{"compound": "α-cristobalite SiO2(101) with 4.9 single silanols per nm²", "system": "reaction O-SiHCl(OH)* + H2O → O-SiH(OH)2* + HCl (co-reactant's ligand exchange; following O-H* + SiHCl3 → O-SiHCl2* + HCl and then O-SiHCl2* + H2O → O-SiHCl(OH)* + HCl; the grafted Si is bonded to one O of the surface), 1.63 nm² cell", "method": "HSE06-D3(BJ)//r²SCAN+rVV10 with a ωB97M-V cluster correction", "remark": "r2SCAN+rVV10 missed its lab check on barriers; a higher saddle may lie on the way", "energy barrier relative to the adsorbed reactants [eV]": 1.01, "ΔE‡ relative to separated reactants [eV]": 0.26, "reverse energy barrier from the product state before desorption [eV]": 0.69}